First-principles data

HSE06 gives SnSi2Ge3 in P3m1 (remark: doubtful: it includes the strain energy of another functional's geometry) a formation energy from the elements of 0.09 eV per atom.
MS0 gives MgScAlHfN4 in P2/m a formation energy from the elements of -1.52 eV per atom.
HSE06 predicts that VZr2Ta2N5 in P-6m2 (remark: doubtful: it includes the strain energy of another functional's geometry) has a formation energy from the elements of -1.24 eV per atom.
PBEsol predicts that Ba2SiGeO6 in Fm-3m has a formation energy from the elements of -2.45 eV per atom.
r2SCAN gives Cs2SeF4Cl2 in I4/m a formation energy from the elements of -2.04 eV per atom.
SevenNet-0 (machine-learned potential) gives SiTiN2O in I4mm a formation energy from the elements of -1.63 eV per atom.
BEEF-vdW predicts that GaAlWO6 in P-31c has a formation energy from the elements of -2.23 eV per atom.
optB88-vdW predicts that MoGeSi in C2/c has a formation energy from the elements of -0.09 eV per atom.
HSE06 gives Ni2PtAu9 in C2/m (remark: doubtful) a formation energy from the elements of -0.03 eV per atom.
vdW-DF-cx gives Sn2CuPdHf in I-4m2 a formation energy from the elements of -0.08 eV per atom.
r2SCAN gives Co2NbZr2 in Immm a formation energy from the elements of -0.16 eV per atom.
SevenNet-l3i5 (machine-learned potential) predicts that V3In in Cmmm has a formation energy from the elements of 0.14 eV per atom.
HSE06 gives Cs2CdS2 in Ibam a formation energy from the elements of -1.10 eV per atom.
PBEsol predicts that Cd7S4Se3 in Imm2 has a formation energy from the elements of -0.61 eV per atom.
PET-MAD-S 1.6 (machine-learned potential) gives VTi3CN3 in P4mm a formation energy from the elements of -1.59 eV per atom.
N12 gives In4N3P in Cm a formation energy from the elements of 0.23 eV per atom.